Calculated properties

1. SrCuO₆I (space group P312): PBEsol+SOC theoretical bandgap 0.44 eV
2. Y₅Ge (space group C2/m): hybrid DFT (HSE06) E_f -0.18 eV per atom
3. CuAl₂Ga₃O₈ (space group R3m): hybrid DFT (HSE06) (remark: doubtful: it includes the strain energy of another functional's geometry) excess enthalpy over a mechanical mixture of F4̄3m CuGa₅O₈ and F4̄3m CuAl₅O₈ 35.79 meV atom⁻¹
4. Mg₂PbSnSe₄ (space group P2/m): DFT (r2SCAN) orientationally averaged effective hole mass (harmonic average) 0.273 m_0
5. LaSbO4 (space group I41/a): DFT (r2SCAN) (remark: without LO-TO splitting) ω_max(Γ) 746 1/cm
6. AgCoP (space group F-43m): DFT (PBEsol) θ_D from the mean sound velocity 264.3 K
7. ScZrRhCu (space group F4̄3m), biaxial ε_∥ = +1.5%, (001) plane: LDA (VWN) theoretical bandgap 0.00 eV
8. Ni2AuGa (space group Fm-3m): MACE-MPA-0 (machine-learned potential) E_f -0.16 eV per atom